crystal  symmetry  case  method  remark  top optical phonon [cm-1]
NbAlO<sub>4</sub>  P-4m2  -  DFT (PBE)  without LO-TO splitting  709
Al3PAs2  I-4m2  -2.25% uniaxial strain along [100]  DFT (PBE)  without LO-TO splitting  425